## bixbyite In₂O₃, C_O-V_O associate, charge +1, spin 1/2, about C1 symmetry, nucleus: O with 4 In at 2.15 to 2.30 Å, 2.95 Å from the atom with the most spin
r2SCAN on HSE06 geometries results
remark: this charge is never the stable one; in a test radical the isotropic part was over 25% off the all-electron value
isotropic ¹⁷O HFCC: -25.6 MHz
axial component of the ¹⁷O hyperfine tensor, (A∥ − A_iso)/2: -8.80 MHz

## molybdenite (MoS₂) (P6₃/mmc), Ca_Mo
DD-RSH-CAM results
remark: this charge state isn't settled
minimum Ca–S interatomic distance in charge state -4: 2.57 angstrom
Ca displacement from the ideal lattice site, charge state -4: 0.02 angstrom

## amorphous Ga₂O₃, O atom (bonded to 3 Ga at 1.86 to 1.96 Å), defect-free, quenched sample 2
r2SCAN with semicore states results
remark: such values missed their lab check; a learned potential made the glass
¹⁷O quadrupolar coupling constant C_Q: 5.21 MHz

## the gas-phase dissociation Al(O2CH)⁻ (rearranged) → Al + O2CH⁻
ωB97M-V//ωB97X-D3(BJ) results
remark: not checked against measurements; the ion is at best metastable
ΔE_diss(0 K): 1.99 eV

## clean Si(001)-2×1, reaction H2O(g) → OH* + H* (dissociative adsorption) at neighbouring atoms of two dimers in one row (bare Ge and bare Ge), 2.36 nm² cell
transition-state theory on r2SCAN+rVV10 results
remark: this method missed its lab check on barriers; a state with two lone dangling bonds may have a lower, spin-polarized form
log rate (base 10, s⁻¹ per free site) with the gas at 1 Torr as the initial state, at 400 °C: 1.6
log rate (base 10, s⁻¹ per free site) with the gas at 1 Torr as the initial state, at 600 °C: 1.7
log rate (base 10, s⁻¹ per free site) with the gas at 1 Torr as the initial state, at 800 °C: 1.9
log rate (base 10, s⁻¹ per free site) with the gas at 1 Torr as the initial state, at 1000 °C: 2.0

## beta-Si₃N₄ (P6₃/m), Rhᵢ, net spin 2 μB at charge +1 and 1 μB at charge 0
HISS results
mass-weighted structural difference ΔQ = (Σ mi ΔR_i²)^½ between charge states +1 and 0: 1.28 amu^½ Å
peak atomic displacement for the +1/0 charge-state pair: 0.19 angstrom

## acetylacetone (enol) adsorbed on TiN(111), with a full layer of O in the places of the next N, coverage 1.08 per nm², reacted: split into C5H7O2 (on Ti) and H (on O), 1 O-H bond opened
r2SCAN+rVV10 results
remark: not checked against measurements; an idealized termination; other products may be lower
adsorption energy of the reacted state relative to the gas-phase molecule (negative if exothermic): -1.61 eV

## monoclinic-phase (001) HfO₂ on top of a-SiO₂, O atom (bonded to 1 Si at 1.71 Å and 2 Hf at 2.07 to 2.16 Å; 3.0 Å from the defect's centre; 0.2 Å into the monoclinic HfO2 from the interface) at interstitial H (charge +1; 2.2 Å into the amorphous SiO2 from the interface) in a stack
PBEsol ΔSCF on HSE06 geometries results
remark: atoms' shifts narrowly missed their lab check; one small model of the interface; includes a wider rearrangement of the stack
O 1s core-level shift relative to the same atom in the defect-free structure: 1.95 eV
initial-state O 1s binding energy shift relative to the same atom in the defect-free structure: 1.52 eV
contribution of final-state screening to the oxygen 1s XPS shift compared with the same atom without the defect: 0.43 eV

## gaseous Ru(cyclo[CHCHCHCHN])(EtCp)
ωB97X-D3(BJ) results
μ: 1.69 D

## amorphous SiCN:H with a hydrogen content of 39 at.% (simulation cell Si₃₆N₂₂C₂₈H₅₄), reaction Si-N + HF → Si-F + H-N of one molecule with one Si-N bond, at one 1.77 Å bond picked for a low transition state, with the attacked Si bonded to 1 H and 3 N, and the leaving N to 1 H and 2 Si at angles of 114° and 126° to the bond
r2SCAN+rVV10 results
remark: not checked against measurements; the glass is a bond-switching model
energy of the unreacted molecule adjacent to the bond vs. the isolated molecule and guest-free glass: -0.78 eV

## amorphous Al₂O₃ with 7.2 OH/nm², inhibitor layer of HCOOH (bound by HCOOH + OH* → CHO2* + H2O), 1.11 nm² cell
r2SCAN+rVV10 results
remark: this method missed its lab check on layers' densities and losses; one patch of a glass that a learned potential made; sensitive to the site; the slab has a lower form
saturation uptake per unit area, until sites run out or further molecules gain over 0.8 eV less than the first: 4.5 molecules per nm²

## the gas-phase reaction SiCl(CH3)3 + HOSiH2OSiH2OH → Si(CH3)3(OSiH2OSiH2OH) + HCl, second reactant: a molecular model of a pair of neighbouring silanols; surface modeled: silica
PBE0-D3(BJ)//ωB97X-D3(BJ) results
remark: not checked against measurements
ΔHr(T = 298 K): -12.0 kJ/mol